Simulation summary

LaNiCuGa [R3m] | DFT-PBEsol | elastic constant C13: 57.05 GPa | elastic constant C33: 114.5 GPa | elastic constant C44: 24.12 GPa | Poisson's ratio (Hill average): 0.330 | longitudinal speed of sound in a polycrystal: 4.220 km/s | transverse speed of sound in a polycrystal: 2.127 km/s
AsSeBr [P63mc] | rev-vdW-DF2 | elastic constant C13: 11.35 GPa | elastic constant C33: 31.19 GPa | elastic constant C44: 9.52 GPa | Poisson's ratio (Hill average): 0.259
K₃In₂Br₅ [I4/mmm] | DFT-PBEsol | elastic constant C13: 5.98 GPa | elastic constant C33: 41.21 GPa | elastic constant C44: 3.64 GPa | Poisson's ratio (Hill average): 0.317 | longitudinal speed of sound in a polycrystal: 2.769 km/s | transverse speed of sound in a polycrystal: 1.434 km/s
AsAt₃ [R-3] | DFT (LDA) | elastic constant C13: 9.96 GPa | elastic constant C33: 26.20 GPa | elastic constant C44: 7.93 GPa | Poisson's ratio (Hill average): 0.265
TiNbRu₂ [P4/mmm] | DFT-PBEsol | elastic constant C13: 208.2 GPa | elastic constant C33: 320.2 GPa | elastic constant C44: 83.84 GPa | Poisson's ratio (Hill average): 0.363 | longitudinal speed of sound in a polycrystal: 5.977 km/s | transverse speed of sound in a polycrystal: 2.773 km/s
TiCoAg [I4mm] | DFT-PBEsol | elastic constant C13: 124.2 GPa | elastic constant C33: 185.0 GPa | elastic constant C44: 73.86 GPa | Poisson's ratio (Hill average): 0.385
BaAg2Al [R-3m] | DFT-PBEsol | elastic constant C13: 22.41 GPa | elastic constant C33: 66.86 GPa | elastic constant C44: 11.01 GPa | Drude plasma energy (mean over directions): 5.096 eV | Drude plasma energy (in the basal plane): 5.974 eV | Drude plasma energy (along c): 2.553 eV
RuPt₂ [P-3m1] | DFT-PBEsol | elastic constant C13: 200.4 GPa | elastic constant C33: 504.5 GPa | elastic constant C44: 112.0 GPa | Poisson's ratio (Hill average): 0.323 | longitudinal speed of sound in a polycrystal: 4.994 km/s | transverse speed of sound in a polycrystal: 2.554 km/s
CaZnSe₂ [R-3m] | DFT-PBEsol | elastic constant C13: 42.12 GPa | elastic constant C33: 109.2 GPa | elastic constant C44: 24.64 GPa | Poisson's ratio (Hill average): 0.342 | longitudinal speed of sound in a polycrystal: 4.335 km/s | transverse speed of sound in a polycrystal: 2.126 km/s
BaIn₂Te₄ [P4/nbm] | DFT-PBEsol | elastic constant C13: 13.11 GPa | elastic constant C33: 53.55 GPa | elastic constant C44: 12.18 GPa | Poisson's ratio (Hill average): 0.261 | longitudinal speed of sound in a polycrystal: 2.640 km/s | transverse speed of sound in a polycrystal: 1.502 km/s
Sc₂HfGa [P4/mmm] | DFT-PBEsol | elastic constant C13: 71.31 GPa | elastic constant C33: 111.1 GPa | elastic constant C44: 83.89 GPa | Drude plasma energy (mean over directions): 3.746 eV | Drude plasma energy (in the basal plane): 4.102 eV | Drude plasma energy (along c): 2.908 eV
Cs₂PbSe₂O₈ [R-3m] | DFT-PBEsol | elastic constant C13: 19.85 GPa | elastic constant C33: 47.78 GPa | elastic constant C44: 17.46 GPa | Poisson's ratio (Hill average): 0.317 | longitudinal speed of sound in a polycrystal: 3.061 km/s | transverse speed of sound in a polycrystal: 1.586 km/s